| crystal | symmetry | system | theory | remark | result |
|---|---|---|---|---|---|
| tetragonal PbTiO3 | - | Mn-on-Ti substitution (Mn_Ti) | DD-RSH-CAM | this charge state isn't settled | closest manganese–oxygen distance, charge state +3 1.79 Å; magnitude of the Mn displacement from its lattice site for defect charge +3 0.48 Å; closest manganese–oxygen distance, charge state 0 1.76 Å; magnitude of the Mn displacement from its lattice site for defect charge 0 0.15 Å; closest manganese–oxygen distance, charge state -1 1.96 Å; magnitude of the Mn displacement from its lattice site for defect charge -1 0.06 Å |
| cubic Y2O3 | Ia-3 | Mn interstitial (Mn_i) | DFT (r2SCAN) | this charge state isn't settled | closest manganese–oxygen distance, charge state -2 1.84 Å |
| HfZrO4 | P21 | Mn on Hf's site, an ordered alloy | DD-RSH-CAM | - | closest manganese–oxygen distance, charge state +2 1.87 Å; magnitude of the Mn displacement from its lattice site for defect charge +2 0.40 Å; closest manganese–oxygen distance, charge state +1 1.86 Å; magnitude of the Mn displacement from its lattice site for defect charge +1 0.41 Å; closest manganese–oxygen distance, charge state 0 1.85 Å; magnitude of the Mn displacement from its lattice site for defect charge 0 0.32 Å |